amorphous InGaZnO4, In atom (neighbours O at 2.02, 2.10, 2.11 and 2.12 Å; nearest metal Ga at 3.15 Å; 2.68 Å from the defect) at interstitial H (charge 0; as H on metal; nearest metals Zn at 1.7 Å, In at 2.1 Å, In at 2.7 Å, In at 3.1 Å and Ga at 3.3 Å) / HSE06 on r2SCAN geometries (remark: a learned potential made the glass; the structure isn't a minimum in HSE06; this form is never the stable one in HSE06) / net s spin on the atom (in its PAW sphere): -0.003 electrons / net p spin on the atom (in its PAW sphere): -0.004 electrons / net d spin on the atom (in its PAW sphere): -0.001 electrons
non-crystalline In–Ga–Zn oxide with [In]:[Ga]:[Zn] = 3:2:1, O atom (neighbours In at 2.07 Å (which has 4 O), In at 2.11 Å (5 O), In at 2.26 Å (6 O); 2.43 Å from the defect) at interstitial H (charge 0; as H on metal; nearest metals Ga at 1.9 Å, In at 2.4 Å, In at 2.5 Å, In at 2.6 Å and Ga at 2.9 Å) / LAK on r2SCAN geometries (remark: a learned potential made the glass; this form is never the stable one in HSE06) / net s spin on the atom (in its PAW sphere): 0.003 electrons / net p spin on the atom (in its PAW sphere): 0.062 electrons
amorphous ternary oxide containing indium and gallium in a mole ratio of 1 to 5, O atom (neighbours Ga at 1.86 Å (which has 3 O), Ga at 1.86 Å (4 O), Ga at 2.18 Å (4 O); 2.16 Å from the defect) at an O vacancy (charge +1; the missing O was bonded to 3 Ga; nearest metals Ga at 1.2 Å, Ga at 1.8 Å, Ga at 3.3 Å, Ga at 3.6 Å and Ga at 3.6 Å) / LAK on r2SCAN geometries (remark: a learned potential made the glass; this form is never the stable one in HSE06) / net s spin on the atom (in its PAW sphere): 0.024 electrons / net p spin on the atom (in its PAW sphere): 0.089 electrons
amorphous ternary oxide containing gallium and zinc in a mole ratio of 1 to 5, Zn atom (neighbours O at 1.95, 1.97 and 2.06 Å; nearest metal Zn at 2.70 Å; 1.8 Å from the defect) at an O vacancy (charge +1; the missing O was bonded to 1 Ga and 2 Zn; nearest metals Zn at 1.5 Å, Zn at 1.8 Å, Ga at 2.9 Å, Zn at 3.0 Å and Zn at 3.5 Å) / LAK on r2SCAN geometries (remark: a learned potential made the glass; it may ionize in a larger cell; this form is never the stable one in HSE06) / net s spin on the atom (in its PAW sphere): 0.034 electrons / net p spin on the atom (in its PAW sphere): 0.025 electrons / net d spin on the atom (in its PAW sphere): 0.028 electrons
amorphous Ga2O3, Ga atom (neighbours O at 1.86, 1.88, 1.91, 1.99 and 2.06 Å; nearest metal Ga at 2.95 Å; 4.65 Å from the defect) at an O vacancy (charge +1; the missing O was bonded to 3 Ga; nearest metals Ga at 1.7 Å, Ga at 2.0 Å, Ga at 2.3 Å, Ga at 3.3 Å and Ga at 3.3 Å) / HSE06 on r2SCAN geometries (remark: a learned potential made the glass; this form is never the stable one in HSE06) / net s spin on the atom (in its PAW sphere): 0.003 electrons / net p spin on the atom (in its PAW sphere): 0.002 electrons / net d spin on the atom (in its PAW sphere): 0.001 electrons
non-crystalline In–Ga–Zn oxide with [In]:[Ga]:[Zn] = 1:2:1, H atom (neighbours Zn at 1.78 Å (which has 4 O), Ga at 2.19 Å (5 O); nearest O at 2.11 and 2.59 Å) with the most spin in its sphere at interstitial H (charge 0; as H on metal; nearest metals Zn at 1.8 Å, Ga at 2.2 Å, In at 3.2 Å, In at 3.3 Å and Ga at 3.3 Å) / HSE06 on r2SCAN geometries (remark: a learned potential made the glass; the structure isn't a minimum in HSE06; this form is never the stable one in HSE06) / net s spin on the atom (in its PAW sphere): 0.269 electrons
amorphous In-Ga-Zn oxide (In:Ga:Zn = 1:3:6), Zn atom (neighbours O at 1.89, 1.93, 2.01 and 2.05 Å; nearest metal In at 3.08 Å; 4.38 Å from the defect) at an O vacancy (charge +1; the missing O was bonded to 1 Ga and 3 Zn; nearest metals Ga at 1.7 Å, Zn at 2.1 Å, Zn at 2.4 Å, Zn at 2.7 Å and Zn at 3.3 Å) / LAK on r2SCAN geometries (remark: a learned potential made the glass; this form is never the stable one in HSE06) / net s spin on the atom (in its PAW sphere): 0.005 electrons / net p spin on the atom (in its PAW sphere): 0.004 electrons / net d spin on the atom (in its PAW sphere): 0.001 electrons
amorphous In-Ga-Zn oxide (In:Ga:Zn = 4:2:3), O atom (neighbours In at 2.18 Å (which has 5 O), In at 2.20 Å (6 O), In at 2.28 Å (4 O), In at 2.30 Å (6 O); 5.05 Å from the defect) at an O vacancy (charge +1; the missing O was bonded to 2 In and 2 Zn; nearest metals In at 2.0 Å, Zn at 2.2 Å, Zn at 2.6 Å, In at 3.2 Å and In at 3.5 Å) / LAK on r2SCAN geometries (remark: a learned potential made the glass; it may ionize in a larger cell; this form is never the stable one in HSE06) / net s spin on the atom (in its PAW sphere): 0.009 electrons / net p spin on the atom (in its PAW sphere): 0.044 electrons
non-crystalline In–Ga–Zn oxide with [In]:[Ga]:[Zn] = 1:3:2, Ga atom (neighbours O at 1.86, 1.86 and 1.87 Å; H at 1.60 Å; nearest metal Zn at 2.84 Å; 1.6 Å from the defect) at an O vacancy holding two H (charge +1; as one H on metal and a hydroxyl; the missing O was bonded to 2 Ga and 2 Zn; nearest metals Zn at 1.7 Å, Ga at 1.9 Å, Ga at 2.3 Å, Zn at 2.5 Å and Ga at 3.4 Å) / HSE06 on r2SCAN geometries (remark: a learned potential made the glass; it may ionize in a larger cell; this form is never the stable one in HSE06) / net s spin on the atom (in its PAW sphere): 0.025 electrons / net p spin on the atom (in its PAW sphere): 0.026 electrons / net d spin on the atom (in its PAW sphere): 0.004 electrons
amorphous ternary oxide containing gallium and zinc in a mole ratio of 2 to 1, Ga atom (neighbours O at 1.83, 1.84 and 1.97 Å; nearest metal Zn at 2.70 Å; 1.96 Å from the defect) with the most spin in its sphere at an O vacancy (charge +1; the missing O was bonded to 3 Ga; nearest metals Ga at 1.5 Å, Ga at 2.0 Å, Ga at 2.9 Å, Zn at 3.4 Å and Ga at 3.5 Å) / LAK on r2SCAN geometries (remark: a learned potential made the glass; this form is never the stable one in HSE06) / net s spin on the atom (in its PAW sphere): 0.057 electrons / net p spin on the atom (in its PAW sphere): 0.088 electrons / net d spin on the atom (in its PAW sphere): 0.011 electrons
amorphous ternary oxide containing gallium and zinc in a mole ratio of 5 to 1, O atom (neighbours Ga at 1.84 Å (which has 3 O), Zn at 1.87 Å (4 O), Ga at 1.94 Å (5 O); 2.63 Å from the defect) at an O vacancy (charge +1; the missing O was bonded to 2 Ga and 1 Zn; nearest metals Ga at 1.6 Å, Zn at 2.0 Å, Ga at 2.5 Å, Ga at 2.8 Å and Ga at 3.2 Å) / HSE06 on r2SCAN geometries (remark: a learned potential made the glass; this form is never the stable one in HSE06) / net s spin on the atom (in its PAW sphere): 0.009 electrons / net p spin on the atom (in its PAW sphere): 0.043 electrons
amorphous ternary oxide containing gallium and zinc in a mole ratio of 1 to 1, Ga atom (neighbours O at 1.85, 1.91 and 1.92 Å; nearest metal Ga at 2.91 Å; 1.83 Å from the defect) with the most spin in its sphere at an O vacancy (charge +1; the missing O was bonded to 1 Ga and 3 Zn; nearest metals Ga at 1.8 Å, Zn at 2.1 Å, Zn at 2.7 Å, Ga at 2.8 Å and Zn at 3.1 Å) / HSE06 on r2SCAN geometries (remark: a learned potential made the glass; this form is never the stable one in HSE06) / net s spin on the atom (in its PAW sphere): 0.154 electrons / net p spin on the atom (in its PAW sphere): 0.127 electrons / net d spin on the atom (in its PAW sphere): 0.008 electrons
non-crystalline In–Ga–Zn oxide with [In]:[Ga]:[Zn] = 5:1:6, In atom (neighbours O at 2.05, 2.11, 2.13 and 2.19 Å; nearest metal Zn at 2.73 Å; 2.05 Å from the defect) at an O vacancy (charge +1; the missing O was bonded to 2 In and 2 Zn; nearest metals Zn at 2.0 Å, In at 2.0 Å, In at 2.1 Å, Zn at 2.2 Å and Zn at 3.1 Å) / DFT (r2SCAN) (remark: a learned potential made the glass; it may ionize in a larger cell; this form is never the stable one in HSE06) / net s spin on the atom (in its PAW sphere): 0.042 electrons / net p spin on the atom (in its PAW sphere): 0.036 electrons / net d spin on the atom (in its PAW sphere): 0.012 electrons
amorphous ternary oxide containing indium and gallium in a mole ratio of 3 to 1, O atom (neighbours In at 2.04 Å (which has 5 O), In at 2.14 Å (6 O), In at 2.17 Å (5 O); 5.48 Å from the defect) at an O vacancy holding one H (charge 0; as H on metal; the missing O was bonded to 2 In and 2 Ga; nearest metals Ga at 2.0 Å, In at 2.3 Å, Ga at 2.4 Å, In at 2.4 Å and Ga at 3.4 Å) / DFT (r2SCAN) (remark: a learned potential made the glass; it may ionize in a larger cell; this form is never the stable one in HSE06) / net s spin on the atom (in its PAW sphere): 0.007 electrons / net p spin on the atom (in its PAW sphere): 0.048 electrons
non-crystalline In–Ga–Zn oxide with [In]:[Ga]:[Zn] = 2:1:1, O atom (neighbours Ga at 1.90 Å (which has 4 O), In at 2.11 Å (4 O), In at 2.17 Å (5 O); 2.47 Å from the defect) at an O vacancy (charge +1; the missing O was bonded to 3 In and 1 Zn; nearest metals In at 2.1 Å, Zn at 2.2 Å, In at 2.2 Å, In at 2.6 Å and Ga at 3.3 Å) / LAK on r2SCAN geometries (remark: a learned potential made the glass; it may ionize in a larger cell; this form is never the stable one in HSE06) / net s spin on the atom (in its PAW sphere): 0.010 electrons / net p spin on the atom (in its PAW sphere): 0.029 electrons
non-crystalline In–Ga–Zn oxide with [In]:[Ga]:[Zn] = 2:1:2, In atom (neighbours O at 2.08, 2.09, 2.12, 2.24 and 2.29 Å; nearest metal Zn at 3.15 Å; 4.44 Å from the defect) at an O vacancy (charge +1; the missing O was bonded to 3 In and 1 Ga; nearest metals Ga at 1.8 Å, In at 2.4 Å, In at 2.4 Å, In at 2.5 Å and Ga at 3.6 Å) / DFT (r2SCAN) (remark: a learned potential made the glass; this form is never the stable one in HSE06) / net s spin on the atom (in its PAW sphere): 0.003 electrons / net p spin on the atom (in its PAW sphere): 0.000 electrons / net d spin on the atom (in its PAW sphere): 0.001 electrons